atomic Br on hydroxylated m-ZrO2(-111) (4.5 bridging OH/nm²) (coverage 0.75 per nm²) was studied in r2SCAN+rVV10, where its d_min(Br_ads-Zr_surf) equals 2.83 Å and its shortest O-H···Br hydrogen bond length, from surface H to acceptor Br equals 2.50 Å.